Computed values

compound  case  functional  minimum La–OH bond distance [Å]  max. lanthanum–hydroxide bond length r(La–OH) [Å]  lanthanum–water bond length [Å]
La(OH)4(H2O)⁻ (aq)  distorted trigonal bipyramidal, singlet  B3LYP-D4/C-PCM with no outer waters  2.392  2.404  2.774